Simulation summary

| formula | symmetry | theory | formation energy [eV atom⁻¹] | experiment |
|---|---|---|---|---|
| NbGa2 | Cmcm | r2SCAN | -0.35 | - |
| LuSc2Co | C2/m | PBEsol | -0.20 | - |
| NaOH | #15 | PBE | -1.30 | NaOH (rhombic, Cmcm): formation enthalpy -425 kJ/mol, or -1.47 eV/atom (298 K) |
| NaPdBr4 | P21/c | r2SCAN+rVV10 | -0.78 | - |